{"formula": "Sc6Sb2PS3", "sg": "C2/m", "xc": "DFT (r2SCAN)", "Sb-site bond length averaged over the 6 nearest neighbours [Å]": 2.850}
{"formula": "monoclinic YNa2SbO4", "sg": "P2/m, no. 10", "xc": "DFT (r2SCAN)", "Sb-site bond length averaged over the 6 nearest neighbours [Å]": 2.342}
{"formula": "monoclinic MoSbAs", "sg": "C2/m, no. 12", "xc": "DFT (r2SCAN)", "Sb-site bond length averaged over the 6 nearest neighbours [Å]": 2.815}